Calculated properties

DD-RSH-CAM gives the point defect Nb_{C} in silicon carbodiimide nitride (space group Aea2) a r_min(Nb–N), charge state q = +2 of 1.72 Å, an off-centre displacement of the Nb atom at charge +2 of 1.91 Å, a r_min(Nb–N), charge state q = +1 of 1.74 Å, an off-centre displacement of the Nb atom at charge +1 of 1.18 Å, a r_min(Nb–N), charge state q = -1 of 1.82 Å and an off-centre displacement of the Nb atom at charge -1 of 1.21 Å.